DFT results

Crystal	Symmetry	Method	Calculated band gap [eV]
ZrNbSb	Fmmm	BEEF-vdW	0.00